First-principles data

[r²SCAN] Nb3Cu4Ag2 (I4/mmm): cell volume per atom = 15.0 Å³ per atom